Calculated properties

Ga7AlN5As3 (P3m1) was studied in r2SCAN, where its cell volume per atom equals 15.0 Å3/atom.

GaAl2BSb4 (Pm) was studied in PBEsol, where its cell volume per atom equals 25.8 Å3/atom.